formula & system & functional & remark & result \\
\hline
near-interface V_O–H defect in an a-HfO2/ML MoS2 stack & 1.1 angstroms inside the HfO2 (amorphous) from interface 1 & HISS & one site in one model; a metastable level in HSE06; the passivant doesn't stay bonded at the defect; includes a wider rearrangement of the stack; a broken-symmetry spin state; its depth differs with its charge; the same calculation in HSE06 missed its lab check & (0/-1) charge transition level above the VBM of monolayer MoS2 1.87 eV \\
an O vacancy near the interface of amorphous SiO2 on monolayer MoS2 & 6.5 Å into the amorphous SiO2 from interface 2, at a site bonded to 2 Si & HISS & one site in one model; one charge is only metastable; a nearby site is lower; a lower state of another sort isn't counted; not converged with the cell's size; the same calculation in HSE06 missed its lab check & (+1/0) charge transition level above the VBM of monolayer MoS2 -2.09 eV \\